First-principles data

formula  symmetry  theory  C33 [GPa]  C44 [GPa]
ordered In0.5Al0.5N  P3m1, no. 156  PBEsol  331.5  62.00